DFT results

| Formula | Symmetry | System | Theory | Remark | Result | experiment |
|---|---|---|---|---|---|---|
| H2TaNbO6 | R3, rhombohedral | - | HSE06@PBE | - | calculated direct band gap 4.657 eV | - |
| Ba2LaTaO6 | R-3, rhombohedral | uniaxial strain ∥ [0001]: -0.75% | DFT (PBE) | - | cell length a 6.212 Å; c lattice constant 14.83 Å; density 6.940 g cm⁻³; mean NN distance 2.205 Å; smallest first-neighbour distance of oxygen 2.020 Å; longest center-to-vertex distance in the O coordination polyhedron 2.020 Å | - |
| NiFe | P-6m2 | - | DFT (PBE) | - | net magnetic moment μ 1.53 μB/atom | Fe0.5Ni0.5 (alloy, Fm-3m): saturation moment per atom = 1.56 μB (single crystal, 300 K, disordered, volume magnetization) |
| K2In2Cr2O7 | P-3m1, trigonal | - | PBE+U | - | max. atomic spin moment ms 2.900 Bohr magnetons | - |
| matlockite-type BaFCl | - | - | DFT (PBE) | without LO-TO splitting | highest phonon wavenumber at q = 0 (without LO–TO splitting) 269 cm-1 | - |
| Ba2Sc2NiO6 | I4mm, tetragonal | - | PBE+U | - | calculated band gap on the k-point mesh, which may exceed the true gap (0 if below 0.1 eV) 0.53 eV | - |
| α-HGaO2 | - | +1.5% strain along [010], no Poisson relaxation | DFT (PBEsol) | - | mean NN distance 1.393 Å; smallest first-neighbour distance of hydrogen 1.039 Å; longest center-to-vertex distance in the H coordination polyhedron 1.039 Å | - |
| Cd2AsCl | R-3m, rhombohedral | - | DFT (PBE) | - | average DOS within approximately ±0.2 eV of the Fermi level 0.207 states/eV per atom; mean Fermi speed 5.613 10⁵ m/s | - |
| Ruddlesden-Popper Sr2HfO4 | I4/mmm | +2% uniaxial strain along [100] | HSE06@PBE | - | calculated band-gap energy 5.27 eV | - |
| Li2Zn4PtNi | R-3m, rhombohedral | - | PET-OMat-S (machine-learned potential) | - | K0 95 GPa | - |
| Hf2S3Se | P3m1, trigonal | -1.5% biaxial strain parallel to (0001) | DFT (PBE) | - | hole conductivity effective mass (directional harmonic mean) 0.289 m_e | - |
| Cu3Al2 | C2/m | +1.5% biaxial strain in the (001) plane | RPBE | - | cell volume per atom 13.4 Å^3/atom | - |